Computed values

At the r2SCAN level, LaZn$_5$ in F$\bar{4}$3m shows a calculated electronic band gap of 0.00 eV.

According to r2SCAN, Z-phase NbCrN (+1% strain along [110], no Poisson relaxation) has a calculated electronic band gap of 0.00 eV.

At the HSE06 level, W2ZrHfC2N2 in C2/m (constrained to the HfZrTi2C2N2 lattice) shows a calculated electronic band gap of 0.00 eV.

At the GLLB-SC level, Be3Zn3S4Te2 in P3m1 (+1.5% biaxial strain in the (0001) plane) shows a calculated electronic band gap of 2.27 eV.

At the HSE06 level, Hg$_6$S$_5$Se in P31m (lattice parameters set to Cd$_6$S$_5$Se values) shows a calculated electronic band gap of 0.39 eV.

According to HSE12, VNb$_7$ in P4/mmm has a calculated electronic band gap of 0.00 eV.

At the DSH level, C$_6$H$_{22}$F$_4$N$_2$Sn in P$\bar{1}$ shows a calculated electronic band gap of 9.26 eV.

According to LDA, Ag$_8$In$_3$Au in R3m has a calculated electronic band gap of 0.00 eV.

At the HSE06 level, Pb$_3$CdS$_2$Se$_2$ in R3m shows a calculated electronic band gap of 1.03 eV.

At the HSE06 level, AlSiSb in P3m1 (+3% biaxial strain in the (11-20) plane, other dimensions held) shows a calculated electronic band gap of 0.36 eV.

At the PBEsol level, CoPtNi$_6$Si$_8$ in Pm (-2% (001) biaxial strain) shows a calculated electronic band gap of 0.00 eV.

According to PBEsol, MoRu$_6$ in C2/m (-1.6% (001) biaxial strain) has a calculated electronic band gap of 0.00 eV.